Simulation summary

| compound | case | theory | remark | ZPE-uncorrected reaction energy (electronic energies only) [eV] | free energy change of the reaction at 200 °C, 1 bar of each gas [eV] | free energy change of the reaction at 300 °C, 1 bar of each gas [eV] | free energy change of the reaction at 400 °C, 1 bar of each gas [eV] |
|---|---|---|---|---|---|---|---|
| reaction Ru(CO)5(g) + 5/2 O2(g) → Ru(s) + 5 CO2(g) | - | optB88-vdW//rev-vdW-DF2 | this method missed its lab check, putting depositions too far uphill | -12.40 | -12.75 | -12.85 | -12.94 |
| reaction 2 MoOCl3(g) + 2/3 B2H6(g) → Mo(s) + MoO2Cl2(g) + 4/3 BCl3(g) + 2 H2(g) | - | RPBE//rev-vdW-DF2 | this method missed its lab check, putting depositions too far uphill | -1.01 | -1.79 | -1.90 | -2.02 |
| reaction TiCl4(g) + 13 AlH(CH3)2(g) → Al3Ti(s) + 6 Al(CH3)3(g) + 4 Al(CH3)2Cl(g) + 13/2 H2(g) | - | RPBE//rev-vdW-DF2 | this method missed its lab check, putting depositions too far uphill | -6.87 | -6.85 | -6.92 | -6.97 |
| the reaction 3 Mo(C6H6)2(g) + 2 SiH3Cl(g) → Mo3Si(s) + 6 C6H6(g) + SiCl2(g) + 3 H2(g) | - | rev-vdW-DF2 | this method missed its lab check, putting depositions too far uphill | -4.62 | -8.14 | -8.84 | -9.54 |
| reaction Rh(Me-amd)(CO)2(g) + 13/2 H2O2(g) → Rh(s) + 4 CO2(g) + 2 HCN(g) + 3 H2(g) + 7 H2O(g) | Me-amd: N,N'-dimethylacetamidinate | optB88-vdW//rev-vdW-DF2 | this method missed its lab check, putting depositions too far uphill | -17.24 | -23.31 | -24.39 | -25.46 |
| reaction Ir(acac)(CO)2(g) + 1/2 BH3(g) → Ir(s) + 1/2 BH2OC(CH3)(CHC(CH3)(O))(g) + 2 CHCOH(g) + 1/2 CO2(g) | acac: acetylacetonate | RPBE//rev-vdW-DF2 | this method missed its lab check, putting depositions too far uphill | 4.23 | 2.93 | 2.68 | 2.43 |
| reaction 1/2 [NiCl2]2(g) + 3 SiH4(g) → NiSi2(s) + SiCl2(g) + 6 H2(g) | - | RPBE//rev-vdW-DF2 | this method missed its lab check, putting depositions too far uphill | -1.67 | -3.56 | -3.91 | -4.27 |